D019 Co3Pt | r2SCAN | mean energy of a set of vacancies 1.86 eV